{"formula": "antimony tritelluride", "case": "primary Sb recoil, tetradymite-type host, struck atom bonded to 6 Te, 140-atom supercell, 0 K, lattice from r2SCAN+rVV10, kick about 3° from [0001̄], 49° from a neighbour bond, straight-line path 2.3 Å from the Sb atom 4.0 Å ahead, one MD trajectory after a 5.76 eV recoil", "xc": "r2SCAN molecular dynamics", "recoil atom kinetic energy after 8.04 fs [eV]": 5.66, "recoil atom kinetic energy after 11.76 fs [eV]": 5.54, "recoil atom kinetic energy after 15.55 fs [eV]": 5.37, "recoil atom kinetic energy after 23.35 fs [eV]": 4.89, "recoil atom kinetic energy after 35.91 fs [eV]": 3.84, "recoil atom kinetic energy after 50.48 fs [eV]": 2.53}